PoTe2 (P-3m1)
functional: r2SCAN+D4
magnetic moment per atom: 0.00 μB per atom